{"formula": "C₈H₉NTe", "sg": "P1̄, No. 2", "xc": "rVV10", "remark": "doubtful", "hole effective mass (harmonic mean over directions) [m_0]": 3.720}